DFT results

PBE0-D3(BJ) predicts that the gas-phase reaction In(tfac)3 → In(tfac)2 + tfac (tfac: trifluoroacetylacetonato) has a shortest In-O distance to the leaving ligand in the reactant of 2.135 Å, a longest In-O distance to the leaving ligand in the reactant of 2.142 Å, a total Wiberg-Mayer bond order to the leaving ligand of 0.79, a Bader charge on the leaving ligand in the reactant of -0.70 e and an electronic dissociation energy to unrelaxed fragments of 439 kJ/mol.